{"compound": "Ti(N(CH3)2)2(NH3)Cl adsorbed on N/Ti-terminated TiN(100)", "method": "optB88-vdW//rev-vdW-DF2", "remark": "the same calculation in rev-vdW-DF2 missed its lab check", "formation energy relative to Ti(s), CH4(g), NH3(g), HCl(g) and H2(g) [eV]": -2.05}
{"compound": "AlH adsorbed on the Ni (111) facet", "method": "optB88-vdW//rev-vdW-DF2", "remark": "the same calculation in rev-vdW-DF2 missed its lab check", "E_form (ref. Al(s), H2(g)) [eV]": -1.15}